| Compound | Space group | System | Method | Result |
|---|---|---|---|---|
| CdMgS2 | Cm | - | PBEsol | ρ 3.530 g/cm^3; avg. NN distance r_NN 2.463 Å; a 13.47 Å; lattice parameter b 4.070 Å; c lattice constant 7.003 Å; β angle of the conventional unit cell 100.2 deg |
| ordered In0.5Sc0.5N | P3m1 | on the lattice of InAlN2 | PBE0 | calculated smallest direct gap 3.719 eV |
| ordered InP0.75As0.25 | Cm | +1.5% biaxial strain in the (001) plane | PBEsol | calculated smallest direct gap 0.192 eV |
| Ca2BaAs2 | Cmc21 | - | PBE | formation energy per atom -1.13 eV/atom |